Calculated properties

Q: What does r²SCAN+rVV10 give for amorphous Si oxynitride with 30% N (remark: a learned potential made the glass; the cells have voids)?
A: The average N Born effective charge Z* is -2.04 e, the average O Born effective charge Z* is -1.74 e and the average Si Born effective charge Z* is 3.18 e.

Task: estimate the r²SCAN+rVV10 result for amorphous Si95Zr5 oxynitride with 59% N (remark: a learned potential made the glass).
Answer: average N Born effective charge Z* -2.30 e, average O Born effective charge Z* -1.93 e, average Si Born effective charge Z* 3.25 e and average Zr Born effective charge Z* 4.53 e

Task: estimate the r²SCAN+rVV10 result for aluminum silicon boron oxynitride glass (Si/(Al+Si+B) = 0.21, B/(Al+Si+B) = 0.17, N/(N+O) = 0.47) (remark: a learned potential made the glass).
Answer: average Al Born effective charge Z* 2.77 e, average B Born effective charge Z* 1.98 e, average N Born effective charge Z* -2.23 e, average O Born effective charge Z* -1.95 e and average Si Born effective charge Z* 3.15 e

Q: What does r²SCAN+rVV10 give for B<sub>0.61</sub>C<sub>0.21</sub>N<sub>0.18</sub> glass (2.033 g/cm3) (remark: a learned potential made the glass)?
A: The average B Born effective charge Z* is 1.26 e, the average C Born effective charge Z* is -1.65 e and the average N Born effective charge Z* is -2.33 e.

Task: estimate the r²SCAN+rVV10 result for Ta<sub>0.93</sub>Si<sub>0.07</sub>O<sub>2.46</sub> glass (remark: a learned potential made the glass).
Answer: average O Born effective charge Z* -2.42 e, average Si Born effective charge Z* 4.20 e and average Ta Born effective charge Z* 6.10 e

Q: What does r²SCAN+rVV10 give for amorphous Zn53In47 oxide (remark: a learned potential made the glass)?
A: The average In Born effective charge Z* is 3.20 e, the average O Born effective charge Z* is -2.12 e and the average Zn Born effective charge Z* is 2.12 e.

Task: estimate the r²SCAN+rVV10 result for amorphous Ta32Zr31Hf25Si12 oxide (remark: a learned potential made the glass).
Answer: average Hf Born effective charge Z* 5.01 e, average O Born effective charge Z* -2.37 e, average Si Born effective charge Z* 3.77 e, average Ta Born effective charge Z* 5.63 e and average Zr Born effective charge Z* 5.13 e

Task: estimate the r²SCAN+rVV10 result for silicon aluminum boron strontium oxynitride glass (Al/(Si+Al+B+Sr) = 0.15, B/(Si+Al+B+Sr) = 0.14, Sr/(Si+Al+B+Sr) = 0.13, N/(N+O) = 0.5) (remark: a learned potential made the glass).
Answer: average Al Born effective charge Z* 2.73 e, average B Born effective charge Z* 1.96 e, average N Born effective charge Z* -2.22 e, average O Born effective charge Z* -1.89 e, average Si Born effective charge Z* 3.14 e and average Sr Born effective charge Z* 2.49 e